Task: estimate the RPBE//rev-vdW-DF2 result for the reaction PtF6(g) + 5/2 SiH4(g) → PtSi(s) + 3/2 SiF4(g) + 5 H2(g) (remark: this method missed its lab check, putting depositions too far uphill).
Answer: ZPE-uncorrected reaction energy (electronic energies only) -16.81 eV, Gibbs free energy of reaction at 200 °C and 1 bar partial pressure of each gas -18.33 eV, Gibbs free energy of reaction at 300 °C and 1 bar partial pressure of each gas -18.63 eV and Gibbs free energy of reaction at 400 °C and 1 bar partial pressure of each gas -18.93 eV

Q: What does r2SCAN+rVV10//rev-vdW-DF2 give for the reaction Ru(cymene)(chd)(g) + CH3OH(g) + 33/2 O2(g) → Ru(s) + 17 CO2(g) + 13 H2(g) (chd: 1,3-cyclohexadiene, cymene: p-cymene) (remark: this method missed its lab check, putting depositions too far uphill)?
A: The ZPE-uncorrected reaction energy (electronic energies only) is -61.60 eV, the Gibbs free energy of reaction at 200 °C and 1 bar partial pressure of each gas is -69.84 eV, the Gibbs free energy of reaction at 300 °C and 1 bar partial pressure of each gas is -71.14 eV and the Gibbs free energy of reaction at 400 °C and 1 bar partial pressure of each gas is -72.49 eV.

Q: What does RPBE//rev-vdW-DF2 give for the deposition of MoSi₂(s) from MoF₆(g) and 7/2 SiH₃N(CH₃)₂(g), releasing 3/2 SiF₄(g), 7/2 HN(CH₃)₂(g) and 7/2 H₂(g) (remark: this method missed its lab check, putting depositions too far uphill)?
A: The ZPE-uncorrected reaction energy (electronic energies only) is -6.99 eV, the Gibbs free energy of reaction at 200 °C and 1 bar partial pressure of each gas is -8.90 eV, the Gibbs free energy of reaction at 300 °C and 1 bar partial pressure of each gas is -9.31 eV and the Gibbs free energy of reaction at 400 °C and 1 bar partial pressure of each gas is -9.73 eV.

Q: What does optB88-vdW//rev-vdW-DF2 give for the reaction 3 Rh(acac)(CO)2(g) + 4 SiH3CH3(g) → Rh3Si4(s) + 3 CH3CCH(g) + 3 CH2CO(g) + 9 CO(g) + 12 H2(g) + CH3(g) (acac: acetylacetonate) (remark: this method missed its lab check, putting depositions too far uphill)?
A: The ZPE-uncorrected reaction energy (electronic energies only) is 17.70 eV, the Gibbs free energy of reaction at 200 °C and 1 bar partial pressure of each gas is 1.48 eV, the Gibbs free energy of reaction at 300 °C and 1 bar partial pressure of each gas is -1.37 eV and the Gibbs free energy of reaction at 400 °C and 1 bar partial pressure of each gas is -4.23 eV.

Q: What does RPBE//rev-vdW-DF2 give for the reaction 5 Al(C2H5)3(g) + TiBr4(g) → TiAl(s) + 4 Al(C2H5)2Br(g) + 7/2 C2H4(g) + 7/2 C2H6(g) (remark: this method missed its lab check, putting depositions too far uphill)?
A: The ZPE-uncorrected reaction energy (electronic energies only) is -0.94 eV, the Gibbs free energy of reaction at 200 °C and 1 bar partial pressure of each gas is -4.05 eV, the Gibbs free energy of reaction at 300 °C and 1 bar partial pressure of each gas is -4.66 eV and the Gibbs free energy of reaction at 400 °C and 1 bar partial pressure of each gas is -5.26 eV.

Task: estimate the rev-vdW-DF2 result for the reaction Ru(dmbd)(CO)3(g) → Ru(s) + 5 C(s) + 3/2 CO2(g) + 5/2 CH4(g) (dmbd: 2,3-dimethylbutadiene) (remark: this method missed its lab check, putting depositions too far uphill).
Answer: ZPE-uncorrected reaction energy (electronic energies only) -3.30 eV, Gibbs free energy of reaction at 200 °C and 1 bar partial pressure of each gas -4.96 eV, Gibbs free energy of reaction at 300 °C and 1 bar partial pressure of each gas -5.27 eV and Gibbs free energy of reaction at 400 °C and 1 bar partial pressure of each gas -5.58 eV

Q: What does optB88-vdW//rev-vdW-DF2 give for the conversion of MoI₄(g) + 2 H₂(g) into elemental Mo(s) + 4 HI(g) (remark: this method missed its lab check, putting depositions too far uphill)?
A: The ZPE-uncorrected reaction energy (electronic energies only) is 1.27 eV, the Gibbs free energy of reaction at 200 °C and 1 bar partial pressure of each gas is 0.53 eV, the Gibbs free energy of reaction at 300 °C and 1 bar partial pressure of each gas is 0.40 eV and the Gibbs free energy of reaction at 400 °C and 1 bar partial pressure of each gas is 0.27 eV.

Q: What does RPBE//rev-vdW-DF2 give for the reaction RhCp(CO)2(g) + 23/6 O3(g) → Rh(s) + 2/3 CpH(g) + 5/3 CO2(g) + 2 CO(g) + 23/6 O2(g) + 1/2 H2O(g) (remark: this method missed its lab check, putting depositions too far uphill)?
A: The ZPE-uncorrected reaction energy (electronic energies only) is -12.18 eV, the Gibbs free energy of reaction at 200 °C and 1 bar partial pressure of each gas is -14.81 eV, the Gibbs free energy of reaction at 300 °C and 1 bar partial pressure of each gas is -15.35 eV and the Gibbs free energy of reaction at 400 °C and 1 bar partial pressure of each gas is -15.88 eV.

Task: estimate the RPBE//rev-vdW-DF2 result for the reaction Cu(P(CH3)3)(acac)(g) + 3 Al(CH3)3(g) → CuAl2(s) + Al(acac)(CH3)2(g) + P(CH3)3(g) + 7/3 CH3CCH(g) + 35/6 H2(g) (acac: acetylacetonate) (remark: this method missed its lab check, putting depositions too far uphill).
Answer: ZPE-uncorrected reaction energy (electronic energies only) 4.21 eV, Gibbs free energy of reaction at 200 °C and 1 bar partial pressure of each gas 0.26 eV, Gibbs free energy of reaction at 300 °C and 1 bar partial pressure of each gas -0.36 eV and Gibbs free energy of reaction at 400 °C and 1 bar partial pressure of each gas -0.98 eV

Q: What does rev-vdW-DF2 give for the reaction Ti(N(CH3)2)3Cp(g) + 2 SiCl4(g) + 5 H2(g) → TiSi2(s) + 3 CH3NCH2(g) + 5/2 C2H4(g) + 8 HCl(g) (remark: this method missed its lab check, putting depositions too far uphill)?
A: The ZPE-uncorrected reaction energy (electronic energies only) is 10.08 eV, the Gibbs free energy of reaction at 200 °C and 1 bar partial pressure of each gas is 5.38 eV, the Gibbs free energy of reaction at 300 °C and 1 bar partial pressure of each gas is 4.44 eV and the Gibbs free energy of reaction at 400 °C and 1 bar partial pressure of each gas is 3.51 eV.

Task: estimate the optB88-vdW//rev-vdW-DF2 result for the reaction Ti(C6H6)2(g) + 3 Al(C2H5)3(g) → Al3Ti(s) + 2 C6H6(g) + 9 C2H4(g) + 9/2 H2(g) (remark: this method missed its lab check, putting depositions too far uphill).
Answer: ZPE-uncorrected reaction energy (electronic energies only) 6.67 eV, Gibbs free energy of reaction at 200 °C and 1 bar partial pressure of each gas -1.53 eV, Gibbs free energy of reaction at 300 °C and 1 bar partial pressure of each gas -2.98 eV and Gibbs free energy of reaction at 400 °C and 1 bar partial pressure of each gas -4.42 eV

Task: estimate the r2SCAN+rVV10//rev-vdW-DF2 result for the overall reaction IrF₆(g) + (4/5) Si₂H₆(g) = IrSi(s) + (3/5) SiHF₃(g) + (21/5) HF(g) (remark: this method missed its lab check, putting depositions too far uphill).
Answer: ZPE-uncorrected reaction energy (electronic energies only) -10.11 eV, Gibbs free energy of reaction at 200 °C and 1 bar partial pressure of each gas -11.81 eV, Gibbs free energy of reaction at 300 °C and 1 bar partial pressure of each gas -12.20 eV and Gibbs free energy of reaction at 400 °C and 1 bar partial pressure of each gas -12.59 eV

Task: estimate the r2SCAN+rVV10//rev-vdW-DF2 result for the reaction Ir(acac)(CO)2(g) + 3/2 O2(g) → Ir(s) + 7 CO(g) + 7/2 H2(g) (acac: acetylacetonate) (remark: this method missed its lab check, putting depositions too far uphill).
Answer: ZPE-uncorrected reaction energy (electronic energies only) 3.04 eV, Gibbs free energy of reaction at 200 °C and 1 bar partial pressure of each gas -3.48 eV, Gibbs free energy of reaction at 300 °C and 1 bar partial pressure of each gas -4.62 eV and Gibbs free energy of reaction at 400 °C and 1 bar partial pressure of each gas -5.76 eV

Task: estimate the optB88-vdW//rev-vdW-DF2 result for the reaction Ta(CH3O)5(g) + 2 SiHCl3(g) → TaSi2(s) + 5 CO(g) + 11/2 H2(g) + 6 HCl(g) (remark: this method missed its lab check, putting depositions too far uphill).
Answer: ZPE-uncorrected reaction energy (electronic energies only) 15.28 eV, Gibbs free energy of reaction at 200 °C and 1 bar partial pressure of each gas 4.95 eV, Gibbs free energy of reaction at 300 °C and 1 bar partial pressure of each gas 3.19 eV and Gibbs free energy of reaction at 400 °C and 1 bar partial pressure of each gas 1.43 eV

Task: estimate the r2SCAN+rVV10//rev-vdW-DF2 result for the reaction 4 IrSi(s) + IrH(PF3)4(g) → Ir3Si(s) + 2 IrP2(s) + 3 SiF4(g) + 1/2 H2(g) (remark: this method missed its lab check, putting depositions too far uphill).
Answer: ZPE-uncorrected reaction energy (electronic energies only) -8.71 eV, Gibbs free energy of reaction at 200 °C and 1 bar partial pressure of each gas -10.13 eV, Gibbs free energy of reaction at 300 °C and 1 bar partial pressure of each gas -10.39 eV and Gibbs free energy of reaction at 400 °C and 1 bar partial pressure of each gas -10.65 eV

Q: What does optB88-vdW//rev-vdW-DF2 give for the reaction Ni(CH2CHCH2)2(g) + 3 Al(CH3)3(g) → NiAl3(s) + 15/2 C2H2(g) + 11 H2(g) (remark: this method missed its lab check, putting depositions too far uphill)?
A: The ZPE-uncorrected reaction energy (electronic energies only) is 18.77 eV, the Gibbs free energy of reaction at 200 °C and 1 bar partial pressure of each gas is 8.16 eV, the Gibbs free energy of reaction at 300 °C and 1 bar partial pressure of each gas is 6.43 eV and the Gibbs free energy of reaction at 400 °C and 1 bar partial pressure of each gas is 4.66 eV.